Computed values

## gaseous SeH(OSiMe3), name: hydrido(trimethylsiloxo)selenium
ωB97X-D3(BJ) results
Hirshfeld charge on the Se atom: 0.11 e
Hirshfeld charge on the lone H on the central Se: 0.04 e
Hirshfeld charge on the trimethylsiloxo ligand: -0.14 e

## monoclinic ZrO2 [P2_1/c], Zn_Zr, net magnetization 0 μB (q = 0), 1 μB (q = -1)
HISS results
remark: one charge is never the lowest (negative U); one vibration describes it poorly; such values missed their lab check
effective phonon energy (charge 0, along the 0/-1 configuration coordinate): 91 meV
effective phonon energy (charge -1, along the 0/-1 configuration coordinate): 30 meV

## reaction CH3OH* → CH3* + OH* on Ir(111) precovered with 2.5 Me-amd per nm², 1.61 nm² cell, Me-amd: N,N'-dimethylacetamidinate
rev-vdW-DF2 results
remark: this method missed its lab check on clean surfaces' barriers; a lower path, on which other bonds change too, may exist
activation barrier from the adsorbed reactant: 2.06 eV
reverse activation barrier from the separately adsorbed products: 2.10 eV
energy of the transition state relative to the gas-phase reactant: 1.36 eV

## rutile TiO2 [P42/mnm], Ru on Ti's site, net spin 1 μB at charge -1 and 0 μB at charge -2
r2SCAN meta-GGA results
remark: depends on the cell's size; the host also self-traps holes; such barriers missed their lab check, and real ones can be far lower
classical capture barrier from the configuration-coordinate curves (hole capture at charge -2): 1.35 eV
Marcus capture barrier (hole capture at charge -2): 1.28 eV

## bixbyite In2O3 [Ia-3], Tc on In's site, charge +1, spin 3/2, on the In site with 6 O at a mean 2.18 Å, about S6 symmetry, nucleus: O with 4 In at 2.15 to 2.20 Å, 4.51 Å from the atom with the most spin, mean of 6 alike
DD-PBE0 on HSE06 geometries results
isotropic ¹⁷O hyperfine coupling a: -0.32 MHz
axial ¹⁷O hyperfine coupling b (A∥ = a + 2b): -0.13 MHz
quadrupole coupling eQVzz/h of ¹⁷O: 1.17 MHz
net spin on the atom (in its Voronoi cell): 0.002 electrons

## gas-phase dissociation PtMe3(NH2)⁻ → PtMe3 + NH2⁻
ωB97M-V//ωB97X-D3(BJ) results
remark: not checked against measurements
dissociation energy at 0 K: 3.42 eV

## amorphous 2:1:2 indium-gallium-zinc oxide, O atom (bonded to 3 In; 3.10 Å from the defect) at an O vacancy holding one H (charge +1; as H on metal; the missing O was bonded to 1 In, 1 Ga and 1 Zn; nearest metals Ga at 1.7 Å, In at 2.3 Å, Zn at 2.4 Å, In at 3.3 Å and Zn at 3.3 Å)
HSE06 on r2SCAN geometries results
remark: such values missed their lab check; a learned potential made the glass
quadrupole coupling C_Q of ¹⁷O: 4.41 MHz

## rhombohedral Bi2Te3 [R-3m], Pd_i, Δμ_i = 0 for all elements, relative to the elemental phases
HSE06 hybrid DFT results
remark: a lower state may be missing; a hybrid suits this metal reservoir poorly; not checked against measurements
formation energy with Fermi level in mid gap: -0.15 eV
most stable charge with Fermi level in mid gap: 0.00 e
formation energy with Fermi level at valence band top (charge 0): -0.15 eV

## monoclinic HfO2 [P21/c], Sn on Hf's site next to interstitial Li, charge 0, spin 1/2, about C1 symmetry, nucleus: Li with 5 O at 1.84 to 2.22 Å, 1 Sn at 2.40 Å and 2 Hf at 2.66 to 2.82 Å, part of the defect, 2.4 Å from the atom with the most spin
PBEsol on HSE06 geometries results
remark: this charge is never the stable one
isotropic ⁷Li hyperfine coupling a: 5.71 MHz
axial ⁷Li hyperfine coupling b (A∥ = a + 2b): 1.58 MHz
quadrupole coupling eQVzz/h of ⁷Li: 0.17 MHz
net spin on the atom (in its Voronoi cell): 0.021 electrons

## hydroxylated α-cristobalite SiO2(101) (single silanols, 4.9 OH/nm²), band of the antisymmetric C-H stretch of CH3 bonded to N (the higher in wavenumber of 2 such; 6 modes per cell) at the reacting site after the step Hf-O-H* + Zr(NMe2)4 → Hf-O-Zr(NMe2)3* + HNMe2 (earlier: HfCl4 binds at O-H and loses Cl as HCl, then H2O replaces the grafted group's Cl with OH, releasing HCl (three times)), cell covering 1.6 square nanometres
r2SCAN+rVV10 results
remark: the product may have lower forms
mean length of the stretching bonds: 1.095 Å
Cartesian force constant between the bond's two atoms (along the bond): 29.1 eV/Å²

## clean GaN(10-10) surface, C atom (bonded to 3 H and Si; one of 3 alike) of intact adsorbed SiMe3Cl, adsorbate coverage of 1.01 per nm²
PBEsol ΔSCF on r2SCAN+rVV10 geometries results
remark: not checked against measurements; at best metastable, as a reacted form is lower
core-level C 1s binding-energy shift (relative to C bonded to 3 H and Si in gaseous SiMe3Cl): -0.54 eV

## aqueous [VO2(C2H4O2)2(H2O)2]⁺ ion, distorted octahedral, singlet, ligand bound by 2 carboxyl O, protonated at carboxyl O ×2; ligand, in any protonation state: acetate
B3LYP-D4/C-PCM with no outer waters results
highest harmonic wavenumber: 3794 cm-1